Calculated properties

Task: estimate the a mean-field microkinetic model on RPBE//rev-vdW-DF2 (worse than guessing on published processes) result for thermal Ru ALD on Ru(0001) with Ru(cod)(CO)3 as the precursor and then O2 as the co-reactant (doses: 10 Pa for 2 s then 100 Pa for 10 s, with 5 s purges, cod: 1,5-cyclooctadiene) (remark: this model missed its lab check; the model has no sink for the precursor's carbon, so any that stays limits growth; no growth of Ru, with solid RuO2 favoured; that may be false, as this functional puts deposition too far uphill).
Answer: net GPC (Ru, 100 °C) 0.00 atoms/nm²